Calculated properties

Q: What does r2SCAN+U+rVV10 give for KNiO2 (C2/m)?
A: The magnetic moment is 0.00 μB per atom.

Task: estimate the r2SCAN+rVV10 result for tetragonal K2MgSiS4 (I-42m).
Answer: magnetic moment 0.00 μB per atom

Task: estimate the r2SCANh result for orthorhombic ZnAlAsTe (Pmn21).
Answer: magnetic moment 0.00 μB per atom

Q: What does r2SCAN meta-GGA give for Ba3WO6 (Fm-3m)?
A: The magnetic moment is 0.00 μB per atom.

Task: estimate the r2SCAN+rVV10 result for tetragonal LiMnP (P4222).
Answer: magnetic moment 0.00 μB per atom

Q: What does HSE06+D3 give for tetragonal CaBiO2Cl (I4mm)?
A: The magnetic moment is 0.00 μB per atom.

Task: estimate the DFT (PBE) result for orthorhombic K2NaAuTe2 (Ibam).
Answer: magnetic moment 0.00 μB per atom

Q: What does r2SCAN meta-GGA give for tetragonal ScMg2Cu (P4/nmm)?
A: The magnetic moment is 0.00 μB per atom.

Task: estimate the DFT (PBE) result for tetragonal LaFeSb2 (P4/nmm).
Answer: magnetic moment 0.00 μB per atom

Task: estimate the DFT (PBE) result for cubic ZrPtSn (F-43m).
Answer: magnetic moment 0.00 μB per atom

Task: estimate the DFT (PBE) result for Li8CuO4(O2)3 (P4/mmm).
Answer: magnetic moment 0.16 μB per atom

Task: estimate the r2SCAN meta-GGA result for TaNiPt (P3112).
Answer: magnetic moment 0.00 μB per atom

Q: What does r2SCAN meta-GGA give for Eu3Pt2 (R-3)?
A: The magnetic moment is 4.26 μB per atom.

Task: estimate the r2SCAN+U result for KBiFe2O5 (R3).
Answer: magnetic moment 0.00 μB per atom

Q: What does r2SCAN meta-GGA give for tetragonal Zr2ZnSb3 (P-4m2)?
A: The magnetic moment is 0.00 μB per atom.

Q: What does r2SCAN+rVV10 give for monoclinic CuCrBr5 (C2/m)?
A: The magnetic moment is 0.00 μB per atom.

Q: What does r2SCAN+rVV10 give for monoclinic Ba5SnSbI3 (Cm)?
A: The magnetic moment is 0.00 μB per atom.

Q: What does r2SCAN+rVV10 give for trigonal Cr3SeCl7 (P3m1) (remark: the magnetic order is undecided)?
A: The magnetic moment is 0.82 μB per atom.

Task: estimate the r2SCAN meta-GGA result for rhombohedral U2CN (R-3m).
Answer: magnetic moment 0.74 μB per atom

Task: estimate the r2SCAN meta-GGA result for tetragonal Y12Pd2Pb3 (I4/mmm).
Answer: magnetic moment 0.04 μB per atom

Q: What does DFT-LDA give for orthorhombic CoRuP (Pnma)?
A: The magnetic moment is 0.00 μB per atom.

Q: What does DFT (PBE) give for rhombohedral TeO3 (R-3)?
A: The magnetic moment is 0.00 μB per atom.

Q: What does DFT (PBE) give for monoclinic NdSmLu2O6 (P21/m) (remark: 4f moments left out)?
A: The magnetic moment is 0.00 μB per atom.

Task: estimate the r2SCAN meta-GGA result for rhombohedral HgPtF6 (R-3).
Answer: magnetic moment 0.00 μB per atom

Q: What does r2SCAN meta-GGA give for Na5Cr2Nb3O10 (P-6m2)?
A: The magnetic moment is 0.00 μB per atom.

Q: What does r2SCAN+rVV10 give for orthorhombic RbAuTe (Cmcm)?
A: The magnetic moment is 0.00 μB per atom.

Q: What does r2SCAN meta-GGA give for monoclinic Fe2CuBe3 (C2/m)?
A: The magnetic moment is 0.00 μB per atom.

Task: estimate the r2SCAN+rVV10 result for CuFeOF3 (P-1).
Answer: magnetic moment 0.00 μB per atom

Q: What does r2SCAN meta-GGA give for trigonal Rb3Au2Cl (P-3m1)?
A: The magnetic moment is 0.00 μB per atom.

Task: estimate the r2SCAN+U result for monoclinic HgZn3CrCl8 (C2).
Answer: magnetic moment 0.00 μB per atom

Task: estimate the r2SCAN meta-GGA result for trigonal Ti3CoB2 (P3m1).
Answer: magnetic moment 0.00 μB per atom

Task: estimate the DFT (PBE) result for orthorhombic SrPdPb (Pnma).
Answer: magnetic moment 0.00 μB per atom